## (0 1 0)-oriented AlZn3KS5 surface (space group Pmn21, no. 31)
r2SCAN+rVV10 results
surface energy: 0.39 J/m²

## (3 3 1)-oriented delta-yttrium dihydride surface
r2SCAN+rVV10 results
surface energy: 1.28 J/m²

## Rh7B3 (space group P63mc), (10-10) surface
r2SCAN meta-GGA results
surface energy: 2.18 J/m²

## (1 0 3)-oriented Be2TbSi2 surface (space group I4/mmm, no. 139)
r2SCAN meta-GGA results
surface energy: 0.79 J/m²

## (0 0 1)-oriented Ag4Ca7Si4 surface (space group Imm2, no. 44)
r2SCAN meta-GGA results
surface energy: 0.56 J/m²

## (0 0 1)-oriented Zr2ScSi4Te2 surface (space group I4/mmm, no. 139)
r2SCAN meta-GGA results
surface energy: 0.07 J/m²

## (1 0 0)-oriented antiperovskite InSc3N surface
r2SCAN meta-GGA results
surface energy: 1.46 J/m²

## (0 0 1)-oriented Cu2TlSe2 surface (space group I4/mmm, no. 139)
GGA-PBE results
surface energy: 0.12 J/m²

## (1 0 1)-oriented Mo6LiS8 surface (space group P1, no. 1)
r2SCAN meta-GGA results
remark: perhaps lowered by a distortion
surface energy: 0.54 J/m²

## (1 0 0)-oriented BaLi2I4 surface (space group P4/nbm, no. 125)
r2SCAN+rVV10 results
surface energy: 0.23 J/m²

## (0 0 1)-oriented Al5Pt7Ir6Zr2 surface (space group P4/mmm, no. 123)
r2SCAN meta-GGA results
surface energy: 2.10 J/m²

## (3 1 1)-oriented NaCl-type lanthanum monoxide surface
GGA-PBE results
surface energy: 0.92 J/m²

## (0 1 0)-oriented Pb2Pd2Ge surface (space group Cmc21, no. 36)
r2SCAN+rVV10 results
surface energy: 0.41 J/m²

## (1 1 2)-oriented Rh2Ge surface (space group Pnma, no. 62)
r2SCAN meta-GGA results
surface energy: 1.82 J/m²

## (0 1 0)-oriented Yb3KSi5 surface (space group Cmcm, no. 63)
r2SCAN+rVV10 results
surface energy: 0.14 J/m²

## (1 0 -1)-oriented Pt2BaRaP2 surface (space group P21, no. 4)
r2SCAN meta-GGA results
surface energy: 0.64 J/m²

## (1 0 0)-oriented A15 triniobium aluminide surface
GGA-PBE results
surface energy: 2.10 J/m²

## LaPdGe (space group I41md), (103) surface
r2SCAN meta-GGA results
surface energy: 1.20 J/m²

## (1 0 3)-oriented IrRh3Ba2P4 surface (space group P-4m2, no. 115)
r2SCAN meta-GGA results
surface energy: 0.82 J/m²

## (1 1 0)-oriented CuMgAs surface (space group F-43m, no. 216)
r2SCAN meta-GGA results
surface energy: 0.90 J/m²

## (1 0 3)-oriented Pt2LaSi2 surface (space group P4/nmm, no. 129)
r2SCAN meta-GGA results
surface energy: 1.31 J/m²

## (2 0 -1)-oriented tungsten trisulfide surface (space group P21/m, no. 11)
r2SCAN+rVV10 results
surface energy: 0.20 J/m²

## (1 1 2)-oriented Ag2PrGe2 surface (space group I4/mmm, no. 139)
r2SCAN meta-GGA results
surface energy: 1.01 J/m²

## (0001)-oriented Sn2Au2Cs surface (space group P-3m1, no. 164), same facet, different termination
r2SCAN meta-GGA results
surface energy: 0.47 J/m²

## (1 0 1)-oriented Ga2CoMg surface (space group Pnma, no. 62), spin-paired calculation
r2SCAN meta-GGA results
surface energy: 1.35 J/m²

## (1 0 0)-oriented Re2VTi surface (space group Fm-3m, no. 225)
r2SCAN+rVV10 results
surface energy: 3.93 J/m²

## (0 0 1)-oriented Co4W2Cs3As6 surface (space group I4/mmm, no. 139), same facet, different termination
r2SCAN meta-GGA results
surface energy: 0.64 J/m²

## (1 1 0)-oriented TiHfBa2O6 surface (space group Fm-3m, no. 225)
r2SCAN meta-GGA results
surface energy: 1.32 J/m²

## LiNi2Ga (space group Fm-3m), (111) surface, no spin
r2SCAN meta-GGA results
surface energy: 1.50 J/m²

## (2 1 1)-oriented Sn3Ca surface (space group Pm-3m, no. 221)
GGA-PBE results
surface energy: 0.51 J/m²

## (10-17)-oriented ZrTlTe2 surface (space group R-3m, no. 166)
r2SCAN+rVV10 results
remark: perhaps lowered by a distortion
surface energy: 0.37 J/m²

## (1 1 1)-oriented zirconium nickel tin half-Heusler surface, spin-paired calculation
r2SCAN+rVV10 results
surface energy: 2.11 J/m²